{"formula": "MgIrO₄", "sg": "P2₁/c", "xc": "DFT (r2SCAN)", "shear modulus [GPa]": 79, "Young's modulus [GPa]": 204}
{"formula": "Li₃Al₂H₉", "sg": "P6₃/m", "xc": "r²SCAN+rVV10", "volume [Å³ per atom]": 13.4}